Computed values

formula & case & method & remark & result \\
\hline
beta-Si$_{3}$N$_{4}$ & V$_\text{N}$-C$_\text{N}$, charge -1, spin 1/2, on the N site with 3 Si at a mean 1.73 Å and the N site with 3 Si at a mean 1.74 Å, about Cs symmetry, nucleus: C with 3 Si at 1.78 Å, part of the defect, 2.87 Å from the atom with the most spin & PBEsol on HSE06 geometries & - & isotropic ¹³C hyperfine coupling a -1.67 MHz; axial ¹³C hyperfine coupling b (A∥ = a + 2b) 0.73 MHz; net spin on the atom (in its Voronoi cell) 0.008 electrons \\
reaction AlH(Me-amd)* → Al(Me-amd)* + H* on Al-terminated RuAl(100) & Me-amd: N,N'-dimethylacetamidinate & rev-vdW-DF2 & - & Al-H distance in the transition state (breaking bond) 3.36 Å; magnitude of the transition state's imaginary frequency (rigid slab) 179 cm-1; net Bader charge on the adsorbate in the transition state -1.11 e; zero-point correction to the forward barrier -0.11 eV \\
densified amorphous SiO2 & one Ne atom, at one cell's bottleneck, centred 1.93 Å from the nearest atom of the undisturbed glass, closest contact Ne to O 2.20 Å & rev-vdW-DF2 on r2SCAN+rVV10 geometries & not checked against measurements; the glass is a bond-switching model & barrier to permeation (highest point of the easiest path through the glass, relative to the free gas) 1.42 eV; barrier to diffusion (highest point of the easiest path through the glass, relative to the lowest site) 1.36 eV \\
the gas-phase dissociative ionization e⁻ + AlOF2 → AlOF⁺ + F + 2 e⁻ & - & ωB97M-V//ωB97X-D3(BJ) & not checked against measurements & thermochemical threshold energy at 0 K 15.17 eV \\